Ga4ZnAs4Te in #82
functional: DD-r2SCANH with spin-orbit coupling
calculated band gap: 1.26 eV

Ni4O7 in P3m1
functional: DFT (r2SCAN)
calculated band gap: 0.52 eV